Calculated properties

When the reaction MoH2(Cp)* → MoH2* + (Cp)* on Si-terminated tetragonal MoSi2(112) is calculated with harmonic transition-state theory on rev-vdW-DF2 (remark: this method missed its lab check on barriers; a much lower path may exist; the saddle is mainly another motion than the bond's breaking), the log10 of the rate constant of the forward reaction in s⁻¹ at 200 °C is -3.9, the log10 of the rate constant of the forward reaction in s⁻¹ at 300 °C is -0.7 and the log10 of the rate constant of the forward reaction in s⁻¹ at 400 °C is 1.5.

We ran r2SCAN+rVV10 on the reaction C3H9OSi* + H* → C3H10OSi at a full inhibitor layer of hexamethyldisilazane (bound by SiMe3(NHSiMe3) + H* → SiC3H9* + SiC3H11N; 0.7 per nm²) on methylated amorphous SiO2 (a model of SiOCH), with 2.8 Si-CH3 and 1.4 OH per nm² (1.45 nm² cell) (remark: this method missed its lab check on layers' densities and losses; from a constrained structure, not a true saddle; one patch of a glass that a learned potential made; the products lie above the transition state; the saddle may be that of another motion; the slab may have a lower form) and found that its reaction barrier is 5.67 eV.